Calculated properties

[r2SCAN+rVV10] PdAuSb₂ [P3̄m1], at 2 GPa: density of electronic states g(E) within roughly 0.2 eV on either side of the Fermi level = 0.387 states/eV per atom, ⟨vF⟩ = 8.078 10⁵ m/s
[PBEsol] YSn₂ [Cmcm], +1.2% biaxial strain in the (001) plane: density of electronic states g(E) within roughly 0.2 eV on either side of the Fermi level = 0.451 states/eV per atom, E_strained − E_unstrained = 2.400 meV/atom, average in-plane stress (σxx + σyy)/2 (tensile > 0) = 1.293 GPa